At the MS-B86bl level, PdAuAgIn (space group Pmmm) shows a near-Fermi-level density of states (DOS, window half-width ≈ 0.2 eV) of 0.410 states/eV per atom and a mean magnitude of the group velocity on the Fermi surface of 7.500 10⁵ m/s.
According to HSE06, MgCu5 (space group No. 189) has a near-Fermi-level density of states (DOS, window half-width ≈ 0.2 eV) of 0.246 states/eV per atom.